DFT results

1. H interstitial at the TiSi(101)/Si(001) interface, 2D concentration of 1.69×10¹⁴ atoms per cm²: HSE06 hybrid DFT (remark: an idealized interface; the same calculation in r2SCAN failed its lab check) energy of an interstitial in Si away from the interface, relative to the main interface site 1.56 eV, interfacial interstitial energy relative to the main interface site -0.01 eV, energy of an interstitial in bulk TiSi relative to the main interface site 0.00 eV
2. Ga substituting for Si at the type-A CoSi2(111)/Si(111) interface, 2D concentration of 1.95×10¹⁴ atoms per cm²: r2SCAN meta-GGA (remark: the contact is strongly strained; an idealized interface; this method failed its lab check) energy at the Co site in bulk CoSi2 relative to the main interface site 0.78 eV, energy at the Si site in bulk CoSi2 relative to the main interface site 0.64 eV
3. Ge in place of Ga at the interface of Pt(110) on β-Ga2O3(100), 1.89×10¹⁴ per cm²: HSE06 hybrid DFT (remark: a lone dopant may differ; an idealized interface; the same calculation in r2SCAN failed its lab check on Si and Ge) relative energy of a dopant substituting for Ga in bulk beta-Ga2O3 (main interface site = 0) 1.25 eV, ΔE(X_Ga, 4th atomic layer of β-Ga2O3) vs. main interface site 0.54 eV, energy of the dopant on an Ga site in the first atomic layer of beta-Ga2O3, measured from the main interface site 0.00 eV
4. C in place of Si at the interface of TiSi(111) on Si(001), 1.12×10¹⁴ per cm²: r2SCAN meta-GGA (remark: another sort of site lies lower; an idealized interface; this method failed its lab check) energy of an interstitial in bulk TiSi relative to the main interface site 1.01 eV, energy at the Si site in bulk TiSi relative to the main interface site 1.58 eV
5. Be-on-Ga or Be-on-In substitutional defect at the interface of In0.25Ga0.75As on (001) GaAs, 2D concentration of 1.56×10¹⁴ atoms per cm²: HSE06 hybrid DFT energy at the Ga site in bulk GaAs relative to the main interface site 0.09 eV, total energy with the impurity replacing Ga in the first atomic layer of GaAs minus that with it at the main interface site 0.04 eV, solute energy relative to the main interface site (substituted for Ga, second atomic layer on the In0.25Ga0.75As side) 0.00 eV, energy at the Ga site in bulk In0.25Ga0.75As relative to the main interface site 0.00 eV
6. GaAs/Ge(001) interface containing Cl interstitials, 2D concentration of 1.55×10¹⁴ atoms per cm²: r2SCAN meta-GGA (remark: another sort of site lies lower) energy of an interstitial in Ge away from the interface, relative to the main interface site 0.19 eV, interfacial interstitial energy relative to the main interface site 0.00 eV
7. C49-TiSi2(131)/Si(111) interface with Ge substituted for Si, 2D concentration of 1.3×10¹⁴ atoms per cm²: HSE06 hybrid DFT (remark: an idealized interface; the same calculation in r2SCAN failed its lab check) energy on the substitutional site in the interior of Si relative to the main interface site 0.05 eV, energy change on moving the impurity from the main interface site to a substitutional site in the third atomic layer of Si 0.01 eV, energy difference ΔE for Si-site substitution in the first Si atomic layer, measured from the main interface site 0.00 eV, E(X_Si, bulk C49-TiSi2) − E(main interface site) 0.35 eV
8. P_Si at the Al(001)/Si(001) interface, 2D concentration of 1.69×10¹⁴ atoms per cm²: r2SCAN meta-GGA (remark: the contact is strongly strained; a lone dopant may differ; an idealized interface; this method failed its lab check) energy on the substitutional site in the interior of Si relative to the main interface site 1.43 eV, E(Si site, 6th atomic layer of Si) − E(main interface site) 1.21 eV, energy change on moving the impurity from the main interface site to a substitutional site in the third atomic layer of Si 0.84 eV, E(Si site, 2nd atomic layer of Si) − E(main interface site) 0.78 eV, energy difference ΔE for Si-site substitution in the first Si atomic layer, measured from the main interface site 0.00 eV, energy on the substitutional site in the interior of Al relative to the main interface site 1.47 eV
9. Cl as an interstitial at the interface of Y3Si5(0001) on Si(111), 1.3×10¹⁴ per cm²: HSE06 hybrid DFT (remark: another sort of site lies lower; a lone dopant may differ; an idealized interface; the same calculation in r2SCAN failed its lab check) energy of an interstitial in Si away from the interface, relative to the main interface site 3.08 eV, interfacial interstitial energy relative to the main interface site 0.00 eV, energy of an interstitial in bulk Y3Si5 relative to the main interface site 1.08 eV
10. substitutional Cd on the Al, Ga or In site at the In0.5Al0.5P/In0.5Ga0.5P(001) heterointerface, 2D concentration of 1.55×10¹⁴ atoms per cm²: HSE06 hybrid DFT energy at the Ga site in bulk In0.5Ga0.5P relative to the main interface site -0.02 eV, energy on the Ga site in the fourth atomic layer of In0.5Ga0.5P relative to the main interface site 0.00 eV, solute energy relative to the main interface site (substituted for Ga, second atomic layer on the In0.5Ga0.5P side) 0.01 eV, energy at the Al site in bulk In0.5Al0.5P relative to the main interface site 0.10 eV
11. Te in place of Ge or Si at the interface of Si on Si0.75Ge0.25(001), 1.66×10¹⁴ per cm²: r2SCAN meta-GGA (remark: the alloy is an ordered stand-in) total energy with the impurity replacing Si in the first atomic layer of Si0.75Ge0.25 minus that with it at the main interface site 0.05 eV, energy difference ΔE for Si-site substitution in the first Si atomic layer, measured from the main interface site 0.04 eV, E(Si site, 2nd atomic layer of Si) − E(main interface site) 0.00 eV, energy on the substitutional site in the interior of Si relative to the main interface site 0.01 eV
12. In substituting for Si at the type-A NiSi2(111)/Si(111) interface, 2D concentration of 1.95×10¹⁴ atoms per cm²: HSE06 hybrid DFT (remark: an idealized interface; the same calculation in r2SCAN failed its lab check) energy on the substitutional site in the interior of Si relative to the main interface site 0.98 eV, energy change on moving the impurity from the main interface site to a substitutional site in the third atomic layer of Si 0.91 eV, total energy with the impurity replacing Si in the first atomic layer of NiSi2 minus that with it at the main interface site 0.00 eV, energy at the Si site in bulk NiSi2 relative to the main interface site -0.04 eV